Simulation summary

According to HSE06, Ba8PtO2 [C2/m] has a theoretical E_gap of 0.00 eV.
According to derived from a search for surface states (r2SCAN), Mg3Al2N4 [C2/c] has a bulk bandgap retention at the surface with a semilocal functional of 62 %.